Calculated properties

TaPd$_{12}$Zn$_{3}$ (space group No. 123) by r2SCAN meta-GGA -> mean Bader charge (Ta) 1.67 e, mean Bader charge (Pd) -0.28 e, mean Bader charge (Zn) 0.55 e
CeScSe$_{3}$ (space group No. 63) by r2SCAN meta-GGA -> mean Bader charge (Ce) 1.82 e, mean Bader charge (Sc) 1.81 e, mean Bader charge (Se) -1.21 e
BaMg2IrGe (space group P4/mmm) by r2SCAN meta-GGA -> mean Bader charge (Ba) 0.94 e, mean Bader charge (Mg) 1.34 e, mean Bader charge (Ir) -3.23 e, mean Bader charge (Ge) -0.40 e
YAu3Al7 (space group R-3c) by r2SCAN meta-GGA -> mean Bader charge (Y) 1.72 e, mean Bader charge (Au) -3.72 e, mean Bader charge (Al) 1.35 e
SrPd$_{6}$SiAs$_{3}$ (space group No. 187) by r2SCAN meta-GGA -> mean Bader charge (Sr) 1.38 e, mean Bader charge (Pd) -0.23 e, mean Bader charge (Si) 0.67 e, mean Bader charge (As) -0.23 e
Sr2Pt4GaAl3 (space group P-4m2) by r2SCAN meta-GGA -> mean Bader charge (Sr) 1.42 e, mean Bader charge (Pt) -2.20 e, mean Bader charge (Ga) 0.44 e, mean Bader charge (Al) 1.83 e
GeKPuSe4 (space group P21, No. 4) by r²SCAN+rVV10 -> mean Bader charge (K) 0.84 e, mean Bader charge (Pu) 1.76 e, mean Bader charge (Ge) 1.00 e, mean Bader charge (Se) -0.90 e
SrCuSbSe$_{3}$ (space group No. 11) by r²SCAN+rVV10 -> mean Bader charge (Sr) 1.50 e, mean Bader charge (Cu) 0.30 e, mean Bader charge (Sb) 1.11 e, mean Bader charge (Se) -0.97 e
Ni2(SeO3)(SeO4) (space group Cm) by r²SCAN+U+rVV10 -> mean Bader charge (Ni) 1.40 e, mean Bader charge (Se) 2.51 e, mean Bader charge (O) -1.12 e
MnAl2Br2Cl6 (space group C2/m) by r²SCAN+U+rVV10 -> mean Bader charge (Mn) 1.43 e, mean Bader charge (Al) 2.43 e, mean Bader charge (Br) -0.75 e, mean Bader charge (Cl) -0.80 e
SrAs$_{2}$O$_{6}$ (space group No. 15) by r2SCAN meta-GGA -> mean Bader charge (Sr) 1.72 e, mean Bader charge (As) 2.82 e, mean Bader charge (O) -1.23 e
C$_{18}$H$_{30}$N$_{12}$NiO$_{8}$S$_{6}$ (space group No. 2) by r²SCAN+rVV10 -> mean Bader charge (Ni) 0.73 e, mean Bader charge (C) 0.26 e, mean Bader charge (O) -1.37 e, mean Bader charge (N) -1.00 e, mean Bader charge (H) 0.37 e, mean Bader charge (S) 1.05 e
TiV$_{5}$Sn$_{2}$ (space group No. 115) by r2SCAN meta-GGA -> mean Bader charge (Ti) 0.95 e, mean Bader charge (V) 0.35 e, mean Bader charge (Sn) -1.35 e
LaRhAsF (space group No. 129) by r2SCAN meta-GGA -> mean Bader charge (La) 1.84 e, mean Bader charge (Rh) -0.36 e, mean Bader charge (As) -0.63 e, mean Bader charge (F) -0.85 e
Cu$_{6}$TiTaS$_{8}$ (space group No. 115) by r2SCAN meta-GGA -> mean Bader charge (Cu) 0.51 e, mean Bader charge (Ti) 1.66 e, mean Bader charge (Ta) 1.86 e, mean Bader charge (S) -0.82 e
Li$_{5}$BiO$_{5}$ (space group No. 12) by r2SCAN meta-GGA -> mean Bader charge (Li) 0.90 e, mean Bader charge (Bi) 2.62 e, mean Bader charge (O) -1.42 e
Sr2La6Cu7FeO20 (space group Pm) by r²SCAN+U -> mean Bader charge (Sr) 1.61 e, mean Bader charge (La) 2.14 e, mean Bader charge (Cu) 1.10 e, mean Bader charge (Fe) 1.89 e, mean Bader charge (O) -1.28 e
C$_{10}$H$_{14}$Cl$_{2}$MnN$_{2}$O$_{2}$ (space group No. 2) by r²SCAN+rVV10 -> mean Bader charge (N) -1.37 e, mean Bader charge (H) 0.23 e, mean Bader charge (Mn) 1.52 e, mean Bader charge (C) 0.20 e, mean Bader charge (O) -1.26 e, mean Bader charge (Cl) -0.76 e
Sr$_{6}$Ru$_{3}$O$_{14}$ (space group No. 143) by r2SCAN meta-GGA -> mean Bader charge (Sr) 1.62 e, mean Bader charge (Ru) 1.97 e, mean Bader charge (O) -1.12 e
Ti$_{3}$Ta$_{2}$Co$_{2}$ (space group No. 12) by r2SCAN meta-GGA -> mean Bader charge (Ti) 1.09 e, mean Bader charge (Ta) 0.03 e, mean Bader charge (Co) -1.66 e
BaMg$_{2}$MnTe$_{4}$ (space group No. 63) by r²SCAN+rVV10 -> mean Bader charge (Ba) 1.40 e, mean Bader charge (Mg) 1.65 e, mean Bader charge (Mn) 0.89 e, mean Bader charge (Te) -1.39 e
CdSnSbAs (space group No. 160) by r²SCAN+rVV10 -> mean Bader charge (Cd) 0.51 e, mean Bader charge (Sn) 0.48 e, mean Bader charge (Sb) -0.32 e, mean Bader charge (As) -0.67 e
C$_{12}$H$_{14}$N$_{2}$O$_{5}$ (space group No. 2) by r²SCAN+rVV10 -> mean Bader charge (C) 0.49 e, mean Bader charge (H) 0.22 e, mean Bader charge (O) -1.26 e, mean Bader charge (N) -1.34 e
Ba2Pd4Sn3Ge (space group P-4m2) by r2SCAN meta-GGA -> mean Bader charge (Ba) 1.28 e, mean Bader charge (Pd) -0.77 e, mean Bader charge (Sn) 0.21 e, mean Bader charge (Ge) -0.12 e